First-principles data

Q: What does DFT (r2SCAN) give for KAsP2O7 in P-1, No. 2 (nonmagnetic calculation)?
A: The volumetric mass density is 2.76 g/cm³ and the energy of cohesion is 4.88 eV atom⁻¹.

Task: estimate the DFT (r2SCAN) result for RhSn in P213.
Answer: volumetric mass density 10.75 g/cm³, energy above the lowest-energy combination of other phases 27 meV per atom, energy of cohesion 4.81 eV atom⁻¹ and N(EF) 0.22 per eV per atom

Q: What does r²SCAN+rVV10 give for Cs2CdGeSe4 in I-42m?
A: The volumetric mass density is 5.01 g/cm³, the energy above the lowest-energy combination of other phases is 19 meV per atom and the energy of cohesion is 3.19 eV atom⁻¹.

Q: What does r²SCAN+rVV10 give for thallium bismuth selenide in P-3m1, No. 164?
A: The volumetric mass density is 7.95 g/cm³, the energy above the lowest-energy combination of other phases is 27 meV per atom and the energy of cohesion is 3.05 eV atom⁻¹.

Task: estimate the DFT (r2SCAN) result for Hf2Al5Si in P-4m2, No. 115.
Answer: volumetric mass density 6.54 g/cm³, energy above the lowest-energy combination of other phases 11 meV per atom, energy of cohesion 4.84 eV atom⁻¹ and N(EF) 0.17 per eV per atom

Q: What does DFT (r2SCAN) give for Sm2MnN2 in I4/mmm?
A: The volumetric mass density is 7.85 g/cm³, the energy above the lowest-energy combination of other phases is 14 meV per atom and the N(EF) is 0.14 per eV per atom.

Q: What does DFT (r2SCAN) give for LuPb3 in Pm-3m, No. 221?
A: The volumetric mass density is 11.77 g/cm³, the energy above the lowest-energy combination of other phases is 42 meV per atom, the energy of cohesion is 3.42 eV atom⁻¹ and the N(EF) is 0.62 per eV per atom.

Q: What does DFT (r2SCAN) give for ordered Sn0.5Ge0.5Te in Cc, No. 9?
A: The volumetric mass density is 5.99 g/cm³, the energy above the lowest-energy combination of other phases is 32 meV per atom and the energy of cohesion is 3.05 eV atom⁻¹.

Task: estimate the r²SCAN+D4 result for HfGeSe3 in R3m, No. 160.
Answer: volumetric mass density 6.33 g/cm³, energy above the lowest-energy combination of other phases 27 meV per atom and N(EF) 0.10 per eV per atom

Task: estimate the DFT (r2SCAN) result for HfPd2Au3 in P4/mmm, No. 123.
Answer: volumetric mass density 16.07 g/cm³, energy above the lowest-energy combination of other phases 63 meV per atom, energy of cohesion 4.59 eV atom⁻¹ and N(EF) 0.38 per eV per atom

Task: estimate the r²SCAN+U result for Cs3MnO3 in P-1, No. 2.
Answer: volumetric mass density 5.02 g/cm³ and energy above the lowest-energy combination of other phases -37 meV per atom

Task: estimate the r²SCAN+U result for KDy2CuO4 in P6_3/mmc, No. 194.
Answer: volumetric mass density 6.52 g/cm³ and energy above the lowest-energy combination of other phases 31 meV per atom

Q: What does DFT (r2SCAN) give for ErHgTl in P6_3mc, No. 186?
A: The volumetric mass density is 12.71 g/cm³, the energy above the lowest-energy combination of other phases is 17 meV per atom and the N(EF) is 0.15 per eV per atom.

Q: What does DFT (r2SCAN) give for Ra2YBiO6 in Fm-3m?
A: The volumetric mass density is 8.58 g/cm³, the energy above the lowest-energy combination of other phases is -120 meV per atom and the energy of cohesion is 5.25 eV atom⁻¹.

Q: What does DFT (r2SCAN) give for Li2Zr3N4 in P6_3mc, No. 186 (nonmagnetic calculation)?
A: The volumetric mass density is 5.72 g/cm³, the energy of cohesion is 5.88 eV atom⁻¹ and the N(EF) is 0.167 per eV per atom.

Task: estimate the DFT (r2SCAN) result for B2P2O7F2 in P1, No. 1.
Answer: volumetric mass density 2.69 g/cm³, energy above the lowest-energy combination of other phases -2 meV per atom and energy of cohesion 5.70 eV atom⁻¹